Simulation summary

ordered Hf0.5Ti0.5O2 (010) (#7), film thickness 15.8 Å; GGA-PBEsol; calculated direct gap Eg,dir: 3.274 eV